DFT results

AsCa2F13H4 (P4322, tetragonal)
functional: r2SCAN meta-GGA
average QTAIM charge of Ca: 1.74 e
average QTAIM charge of As: 3.30 e
average QTAIM charge of H: 0.75 e
average QTAIM charge of F: -0.75 e

SbTeY (P4/nmm, tetragonal)
functional: r2SCAN+rVV10
remark: metallic, and in good metals electrons carry most of the heat
ratio of bulk to shear moduli (K/G): 2.05
longitudinal wave velocity: 4.06 km/s
transverse elastic wave velocity vt: 2.21 km/s
mean sound speed: 2.46 km/s
Debye temperature: 242 K
minimum lattice thermal conductivity κ_min: 0.51 W/mK

Ge2ILa3S8 (C2/c, monoclinic)
functional: r2SCAN+rVV10
unsigned quadrupole coupling constant (QCC) of I: 305 MHz
highest pure quadrupole resonance frequency of iodine: 87.9 MHz

Ag (elemental silver)
functional: r2SCAN meta-GGA
Ag–Ag nearest-neighbor distance: 2.90 angstrom

Cl8Li2PbSn (P-1, triclinic)
functional: r2SCAN+rVV10
average QTAIM charge of Li: 0.90 e
average QTAIM charge of Pb: 1.36 e
average QTAIM charge of Sn: 2.14 e
average QTAIM charge of Cl: -0.66 e

NaTaCl6 (P21/c)
functional: r2SCAN+rVV10
average Bader volume of Na: 9.2 Å³
average Bader volume of Ta: 10.8 Å³
average Bader volume of Cl: 30.1 Å³

Zr4Ru5In (P4/mmm)
functional: r2SCAN meta-GGA
absorption cross section per unit volume of a small sphere in water from 400 to 700 nm: 9.1 μm²/μm³
absorption cross section per unit volume of a small sphere in water from 700 to 1350 nm: 4.2 μm²/μm³

As2PtSc6Se3 (C2/m, monoclinic)
functional: r2SCAN meta-GGA
avg. Im ε_inter for λ from 800 to 2500 nm: 19

C8H19N2O2PS2 (P-1, triclinic)
functional: r2SCAN+rVV10
C 2p orbital occupancy per atom: 2.9
C 2p-band center vs. VBM (occupied states): -4.96 eV
H 1s orbital occupancy per atom: 0.6
H 1s-band center vs. VBM (occupied states): -5.05 eV
P 3p orbital occupancy per atom: 1.4
P 3p-band center vs. VBM (occupied states): -6.48 eV

LiRb2Se4V (Fddd, orthorhombic)
functional: r2SCAN+rVV10
average Bader volume of Rb: 29.0 Å³
average Bader volume of Li: 3.6 Å³
average Bader volume of V: 10.7 Å³
average Bader volume of Se: 41.9 Å³

Al6Am4O12Se (I-43m, cubic)
functional: r2SCAN meta-GGA
magnetic moment: 0.00 Bohr magnetons per atom

MnTa2O6 (P42/mnm)
functional: r2SCAN+U
largest magnetic moment from the spin density integrated over an atomic sphere: 4.20 μ_B
stabilization energy of the best altermagnetic state over the best competing magnetic state: -4.5 meV per magnetic atom

CsBaVS4 (P21/m)
functional: r2SCAN+rVV10
electron effective mass along [010]: 2.7 m₀
effective mass mn* for electrons 4° away from the a axis: 4.2 m₀
electron effective mass in a direction tilted 4 degrees from the perpendicular to the ab plane: 5.7 m₀

Ba4Bi3LiO12 (Im-3m, cubic)
functional: r2SCAN meta-GGA
Bi–O nearest-neighbor distance: 2.02 angstrom
Li–O nearest-neighbor distance: 2.23 angstrom
Ba–O nearest-neighbor distance: 3.01 angstrom

Cl6LiNaPu (P-31c, trigonal)
functional: r2SCAN+U
magnetic moment: 0.44 Bohr magnetons per atom

AsCoCu (P4/nmm, tetragonal)
functional: r2SCAN meta-GGA
magnetic moment: 0.19 Bohr magnetons per atom

ClH3Ni2O3 (R-3m, rhombohedral)
functional: r2SCAN+U
O–H nearest-neighbor distance: 0.96 angstrom
Ni–O nearest-neighbor distance: 2.04 angstrom
H–Cl nearest-neighbor distance: 2.32 angstrom

La3Au3Ga (C2/m)
functional: r2SCAN meta-GGA
N(EF) including spin-orbit coupling: 0.84 per eV per atom

Ba2Ru2As2N (C2/m)
functional: r2SCAN meta-GGA
(ρλ)_max (worst transport axis): 73.1 ×10⁻¹⁶ Ω m²

Br6CaTh (Pmma, orthorhombic)
functional: r2SCAN+rVV10
electron effective mass m* (in-plane): 15 m₀
me* (DOS): 10 m₀
conduction band effective density of states Nc at 300 K: 8.4e+20 cm⁻³
energy separation to the next conduction band: 0.00 eV
hole effective mass mp*: 1.5 m₀
in-plane hole effective mass m*h,∥: 1.0 m₀

CsCe2CuS4 (Cmcm)
functional: r2SCAN+rVV10
average Bader volume of Cs: 34.3 Å³
average Bader volume of Ce: 20.6 Å³
average Bader volume of Cu: 14.0 Å³
average Bader volume of S: 30.0 Å³

O12RuY6 (R-3, rhombohedral)
functional: HSE06 hybrid DFT
electron effective mass: 3.90 m₀

AgAlAu2Te4 (I-42m, tetragonal)
functional: r2SCAN+rVV10
G-modulus: 9.0 GPa
tensile modulus: 25.7 GPa
Poisson ratio: 0.43
crystallographic density Dx: 7.23 g/cm3
bulk modulus B: 58.0 GPa
universal anisotropy index A^U: 2.1

Al4IrPtSr2 (Amm2, orthorhombic)
functional: r2SCAN meta-GGA
atomic volume: 22.3 Å^3/atom